Q: What does HSEsol give for the (10-10) surface of MnFeSi in P-62m (16.4 Å film)?
A: The net magnetic moment is 1.83 μB/atom.

Task: estimate the HISS result for La2Ni3Ge(11-20) in No. 187 (4.1 Å film) (remark: doubtful: it includes the strain energy of another functional's geometry).
Answer: surface energy 1.27 J/m2

Task: estimate the PBEsol result for a neutral Zn vacancy (site 1 of 3) in Cd3Zn3S5Se in P1 (24-atom cell) (remark: doubtful: it relaxed to a cell whose proportions differ from the given one's by over 8%).
Answer: net spin moment of the cell 0.244 μB and largest spin moment on one atom 0.033 μB

Q: What does r2SCAN give for Cr substituting for Rh in WRh3 in P63/mmc (1 in 18)?
A: The lattice constant a is 5.447 Å, the lattice constant c is 4.341 Å, the mean distance from the doped site to its 12 nearest neighbours is 2.673 Å and the change in volume per atom is -0.572 %.

Task: estimate the r2SCAN+SOC result for the (100) surface of BaPdSi3 in I4mm (8.7 Å film).
Answer: work function 3.54 eV

Q: What does HSE06 give for a Se-for-S substitution (SeS) (site 6 of 8) in Mg3Cd2Zn3S8 in No. 6 (1 in 16)?
A: The calculated widest gap near the Fermi level is 2.926 eV and the calculated gap between filled and empty levels is 2.926 eV.

Task: estimate the LDA result for a neutral In-on-Al antisite (next to 4 P) in In3Al3P2As4 in P3m1 (48-atom cell, from the pure elements) (remark: doubtful: it includes the strain energy of another functional's geometry).
Answer: formation energy 0.48 eV

Task: estimate the r2SCAN result for CaAu2Zn5(100) in No. 71 (9.5 Å film).
Answer: calculated band gap 0.00 eV

Q: What does PBEsol give for Au6Ag15Zn10Ni2 in No. 1 (far pair) (remark: doubtful)?
A: The interaction energy of the pair (negative for attraction) is 0.059 eV.

Q: What does LDA give for Cd2ZnSeTe2(010) in No. 8 (8.8 Å film)?
A: The electron affinity is 3.99 eV.

Task: estimate the OFR2 result for a Pd-for-Rh substitution (PdRh) (4-fold site) in YRh6Si4 in No. 187 (1 in 18).
Answer: density of states within about 0.4 eV of the Fermi level 0.368 states/eV per atom

Q: What does PBEsol give for a Hg-for-Tl substitution (HgTl) in TlPdF3 in No. 221 (1 in 8)?
A: The density of states within about 0.4 eV of the Fermi level is 0.312 states/eV per atom.

Task: estimate the r2SCAN result for Sr2CaMgCu4P4 in No. 12.
Answer: density of states within about 0.4 eV of the Fermi level 0.103 states/eV per atom and energy of mixing from SrCaCu2P2 and SrMgCu2P2 in the P-3m1 structure 17.71 meV/atom

Task: estimate the PBEsol result for the (110) surface of Zr4NO in I41md (8.0 Å film).
Answer: surface energy 2.51 J/m2

Q: What does r2SCAN give for Sr5As3H in No. 193?
A: The calculated widest gap near the Fermi level is 1.054 eV and the calculated gap between filled and empty levels is 1.054 eV.

Task: estimate the r2SCAN+SOC result for a neutral Nb vacancy (site 2 of 2) in Ti2Nb3CN4 in P-6m2 (40-atom cell).
Answer: density of states within about 0.4 eV of the Fermi level 0.421 states/eV per atom